Calculations on a Na_In center in IGZO (ZnInGaO4) [R3m, rhombohedral] (ordered cell, q = -2, no phonon-electron scattering, n_def = 1e20 cm⁻³, isotropic average) with HSE06 (partly with r²SCAN force constants) + T-matrix and Boltzmann transport (remark: the same calculation in r2SCAN missed its lab check on dopants that give free carriers; the defect's scattering is probably a little low; the change in the bonds probably reaches beyond the atoms calculated; the real, disordered material conducts heat much less well) yield a lattice thermal conductivity at 300 K (with only the defect's force-constant change) of 20.1 W/(m K).